Simulation summary

Task: estimate the SOGGA result for Ba2SrIn2AsP3 (#8).
Answer: energy of mixing from Ba2SrIn2As4 and Ba2SrIn2P4 in the C2/m structure 4.426 meV/atom